At the r2SCAN+rVV10 level, the SiF2 adsorption complex on OH-covered amorphous HfO2, with 6.7 OH groups/nm² (coverage 0.84 per nm², intact) (remark: one small patch, and a learned potential made the glass) shows a shortest F(adsorbate)-Hf(surface) bond length of 2.45 Å, a shortest Si(adsorbate)-O(surface) bond length of 1.79 Å, a shortest hydrogen bond donated by surface O-H groups, H···F distance of 1.88 Å and a largest Si-F bond length change, adsorbed minus free molecule of 0.124 Å.